First-principles data

compound; case; theory; remark; harmonic wavenumber (intensity-weighted mean) [cm-1]
low-cristobalite SiO2(101) (single-silanol coverage: 4.9 nm⁻²); "band of the Si-O stretch of OH bonded to Hf and Si (mixed with the torsion of OH bonded to Si; 2 modes per cell) at the reacting site before the step Hf-O-H* + HfCl4 → Hf-O-HfCl3* + HCl (earlier: HfCl4 binds at O-H and loses Cl as HCl, then H2O replaces the grafted group's Cl with OH, releasing HCl (three times)), 1.6 nm² per periodic cell"; rev-vdW-DF2; such values missed their lab check in r2SCAN+rVV10; 821